Q: What does r2SCAN meta-GGA give for Sc3Hf4N8 (space group C2/m)?
A: The resistivity at 300 K is 21.6 μΩ cm.

Q: What does r2SCAN meta-GGA give for Be2SnGeP4 (space group Pmn21)?
A: The net moment is 0.00 μB per atom.